Simulation summary

Task: estimate the PBE result for the (10-10) surface of stumpflite (PtSb) (3.7 Å film).
Answer: E_surf 0.57 J m-2

Q: What does PET-MAD-S 1.6 (machine-learned potential) give for the (100) surface of YSc2InN4 (I4/mmm) (11.6 Å film)?
A: The E_surf is 1.13 J m-2.

Q: What does rSCAN give for the (010) surface of monoclinic TiTaSi4 (P21/m, No. 11) (5.4 Å film) (remark: doubtful: it includes the strain energy of another functional's geometry)?
A: The E_surf is 1.60 J m-2.

Task: estimate the LDA result for the (010) surface of orthorhombic TiVO4 (Cmmm, No. 65) (6.4 Å film).
Answer: E_surf 0.56 J m-2

Q: What does MACE-MPA-0 (machine-learned potential) give for the (100) surface of orthorhombic Ga5P4As (Imm2, No. 44) (5.9 Å film)?
A: The E_surf is 0.71 J m-2.

Q: What does PW91 give for the (100) surface of tetragonal ZrO2 (P42/nmc, No. 137) (7.2 Å film) (remark: doubtful: it includes the strain energy of another functional's geometry)?
A: The E_surf is 1.02 J m-2.
Experiment gives ZrO2 (tetragonal, P42/nmc) a mean surface energy of 0.9 J/m² (nanostructure, surface enthalpy, nanocrystalline samples, area from XRD crystallite size, oxide melt solution calorimetry).

Task: estimate the PBE result for the (001) surface of rutile HfO2 (P42/mnm, No. 136) (8.1 Å film).
Answer: E_surf 1.98 J m-2

Q: What does PBE give for the (11-20) surface of hexagonal MoOs (P-6m2, No. 187) (9.6 Å film) (remark: doubtful: it includes the strain energy of another functional's geometry)?
A: The E_surf is 2.99 J m-2.

Q: What does PBEsol give for the (001) surface of rock salt PbSe (18.3 Å film)?
A: The E_surf is 0.24 J m-2.

Task: estimate the r2SCAN result for the (110) surface of AlSb (F-43m) (8.8 Å film).
Answer: E_surf 0.65 J m-2

Q: What does EAM (force field) give for the (100) surface of NiCu (C2/m) (13.6 Å film)?
A: The E_surf is 1.86 J m-2.

Task: estimate the PBEsol result for the (100) surface of tetragonal AlVO4 (I-4m2, No. 119) (5.5 Å film).
Answer: E_surf 0.80 J m-2

Q: What does SevenNet-0 (machine-learned potential) give for the (010) surface of monoclinic MgAl5 (C2/m, No. 12) (4.4 Å film)?
A: The E_surf is 0.82 J m-2.

Task: estimate the PBE result for the (110) surface of zinc-blende GaAs (F-43m) (8.2 Å film).
Answer: E_surf 0.55 J m-2
In the lab, it shows a surface energy of 0.86 J/m² (zinc-blende, (110) face).

Task: estimate the PET-OMAD-S (machine-learned potential) result for the (010) surface of orthorhombic ZrTiN (Cmmm, No. 65) (7.7 Å film).
Answer: E_surf 2.36 J m-2

Q: What does PBEsol give for the (10-10) surface of trigonal MgNi2O3 (P-3m1, No. 164) (7.7 Å film) (remark: doubtful)?
A: The E_surf is 1.64 J m-2.

Q: What does EAM (force field) give for the (110) surface of L10 FeNi (3.5 Å film)?
A: The E_surf is 1.91 J m-2.

Q: What does PBE+D3(BJ) give for the (100) surface of anatase-type SnO2 (8.0 Å film) (remark: doubtful: it includes the strain energy of another functional's geometry)?
A: The E_surf is 1.14 J m-2.

Q: What does PET-MAD-S 1.6 (machine-learned potential) give for the (11-20) surface of Tl (P63/mmc) (8.6 Å film)?
A: The E_surf is 0.36 J m-2.
Experiment gives Tl (phase not stated) a mean surface energy of 0.562 J/m² (525 to 559 K).

Task: estimate the PBE result for the (111) surface of Ag (Fm-3m) (16.8 Å film).
Answer: E_surf 0.75 J m-2
Experimentally, Ag (Fm-3m) has a mean surface energy of 1.14 J/m².

Q: What does LDA give for the (100) surface of Cu2Sb-type MnAlGe (3.8 Å film) (remark: doubtful: it includes the strain energy of another functional's geometry)?
A: The E_surf is 1.74 J m-2.

Q: What does PBEsol give for the (10-10) surface of Hf2TiC3 (P-3m1) (11.1 Å film)?
A: The E_surf is 4.15 J m-2.

Q: What does PET-OMat-S+D3(BJ) (machine-learned potential) give for the (11-20) surface of rhombohedral Ga4AlP2As3 (R3m, No. 160) (7.9 Å film)?
A: The E_surf is 0.89 J m-2.

Q: What does PBE+D3(BJ) give for the (10-10) surface of trigonal AuCu3Sn4 (P-3m1, No. 164) (3.6 Å film) (remark: doubtful: it includes the strain energy of another functional's geometry)?
A: The E_surf is 1.07 J m-2.